First-principles data

- S-site Ta in free-standing 2H-WS2 single layer: HSE06 (remark: such sites, shapes and spins missed their lab check) distance from the Ta atom to its nearest neighbour, W (charge -1) 2.62 Å, Bader charge of the Ta atom (charge -1) 0.84 e